Computed values

According to r²SCAN+rVV10, the reaction [S]* + MoCl5 → Cl* + [S]MoCl4* at a full inhibitor layer of benzenethiol (bound by PhSH → C6H5* + S* + ½ H2; 2.0 per nm²) on bare (110) face of tungsten (surface cell area 1.48 nm²) (remark: not checked against measurements; from a constrained structure, not a true saddle) has a transition-state level, with the zero of energy at the separated reactants of -1.49 eV and an activation energy E_a referenced to the adsorbed state of 0.68 eV.
At the rev-vdW-DF2//r²SCAN+rVV10 level, the reaction O-[C6H12BO2]* + MoO2Cl2 → O-MoOCl2(O[C6H12BO2])* at a full inhibitor layer of pinacolborane (bound by HBpin + H* → BC6H12O2* + H2; 2.8 per nm²), less one molecule per cell, on amorphous SiO2 with 4.1 OH per nm² (1.45 nm² cell) (remark: not checked against measurements; one patch of a glass that a learned potential made; the slab has a lower form) shows a transition-state level, with the zero of energy at the separated reactants of 0.99 eV, an activation energy E_a referenced to the adsorbed state of 1.50 eV and a ΔE_rxn (separated reactants → adsorbed products) of -0.03 eV.
According to optB88-vdW//r²SCAN+rVV10, the reaction Ru(tmm)(CO)3 → Ru(tmm)(CO)2* + CO* (Ru(tmm)(CO)3 = tricarbonyl(trimethylenemethane)ruthenium) at a full inhibitor layer of trimethylamine (bound by NMe3 → C3H8N* + ½ H2; 3.2 per nm²), less one molecule per cell, on bare (0001) face of ruthenium (surface cell area 1.57 nm²) (remark: not checked against measurements; the inhibitors move aside, over an unknown barrier; the top may be a constrained point on the way into the layer) has a transition-state level, with the zero of energy at the separated reactants of -0.04 eV and a ΔE_TS, inhibited minus uninhibited surface, each at its best site of 3.11 eV.
At the HSE06-D3(BJ)//r²SCAN+rVV10 level, the reaction [CHO2]* + Ru(EtCp)2 → EtCp* + [CHO2]Ru(EtCp) (Ru(EtCp)2 = bis(ethylcyclopentadienyl)ruthenium) at a full inhibitor layer of HCOOH (bound by HCOOH + NH2* → CHO2* + NH3; 4.3 per nm²), less one molecule per cell, on amorphous Si₃N₄, surface groups: 4.3 NH₂/nm² + 4.3 NH/nm² (surface cell area 1.16 nm²) (remark: not checked against measurements; a higher saddle may lie on the way; from a constrained structure, not a true saddle; its edge-sharing tetrahedra may be unusually reactive; one patch of a glass that a learned potential made; the slab has a lower form) shows a transition-state level, with the zero of energy at the separated reactants of 3.34 eV.
At the rev-vdW-DF2//r²SCAN+rVV10 level, the reaction HfCp(NMe2)3 → Hf(C5H5)(NMe2)2* + NMe2* (HfCp(NMe2)3 = (cyclopentadienyl)tris(dimethylamido)hafnium) at a full inhibitor layer of butylamine (bound by BuNH2 → C4H10N* + ½ H2; 6.1 per nm²) on bare (111) face of copper (surface cell area 1.48 nm²) (remark: not checked against measurements; a surface atom is drawn up, over an unknown barrier; an inhibitor lifts off the surface, over an unknown barrier; from a constrained structure, not a true saddle; includes a rearrangement of the surface) shows a transition-state level, with the zero of energy at the separated reactants of 2.22 eV, an activation energy E_a referenced to the adsorbed state of 2.65 eV and a ΔE_TS, inhibited minus uninhibited surface, each at its best site of 2.42 eV.
According to rev-vdW-DF2//r²SCAN+rVV10, the reaction MoCl5 → MoCl4* + Cl* at a full inhibitor layer of acetic acid (bound by AcOH → C2H3O2* + ½ H2; 5.6 per nm²) on bare TiN(100) (1.78 nm² cell) (remark: not checked against measurements; from a constrained structure, not a true saddle) has a transition-state level, with the zero of energy at the separated reactants of 1.03 eV and a ΔE_TS, inhibited minus uninhibited surface, each at its best site of 5.86 eV.
According to rev-vdW-DF2//r²SCAN+rVV10, the reaction [C5H7O2]* + Ru(tmm)(CO)3 → [C5H7O2]Ru(tmm)(CO)2* + CO (Ru(tmm)(CO)3 = tricarbonyl(trimethylenemethane)ruthenium) at a full inhibitor layer of acetylacetone (enol) (bound by Hacac + OH* → C5H7O2* + H2O; 3.3 per nm²) on amorphous HfO2 with 6.7 OH per nm² (1.19 nm² cell) (remark: not checked against measurements; one patch of a glass that a learned potential made) has a transition-state level, with the zero of energy at the separated reactants of 1.87 eV, an activation energy E_a referenced to the adsorbed state of 2.34 eV, a ΔE_rxn (separated reactants → adsorbed products) of 1.46 eV and a reaction energy from the separated reactants to the separated products of 1.46 eV.
At the r²SCAN+rVV10 level, the reaction O-H* + Mo(PhEt)2 → O-Mo(PhEt)(PhEt·H)* (Mo(PhEt)2 = bis(ethylbenzene)molybdenum) at a full inhibitor layer of bis(dimethylamino)dimethylsilane (bound by SiMe2(NMe2)2 + H* → SiC4H12N* + C2H7N; 1.8 per nm²), less one molecule per cell, on amorphous Al2O3 with 7.2 OH per nm² (1.11 nm² cell) (remark: not checked against measurements; an unconfirmed saddle; one patch of a glass that a learned potential made; the slab has a lower form) shows a transition-state level, with the zero of energy at the separated reactants of 0.37 eV and a ΔE_TS, inhibited minus uninhibited surface, each at its best site of 0.10 eV.